Simulation summary

formula; space group; functional; calculated band gap E_g [eV]
Ir5CuAl4; P4/mmm; DFT-LDA; 0.00